Calculated properties

amorphous Ge44Te56 oxide by r2SCAN (remark: a learned potential made the glass) → static dielectric constant 14.841